DFT results

solid Fe2(C4H8S2)(CO)6 (C4H8S2 has SMILES CCC([S-])C[S-]), molecular crystal, P-1, Z = 4 (primitive cell), ordered model of the disordered structure by rev-vdW-DF2 -> intermolecular d_min(Fe···O) 4.03 Å